1. adsorbate-free Ge(001)-(2×1), reaction SiH2Cl2(g) → SiHCl2* + H* (dissociative adsorption; SiHCl2 goes to the Sn atom and H to the Ge atom) at neighbouring atoms of two dimers in one row (bare Ge and bare Sn), surface cell area 2.56 nm²: r2SCAN+rVV10 length of the new Si-Sn bond in the product 2.57 Å, length of the new H-Ge bond in the product 1.54 Å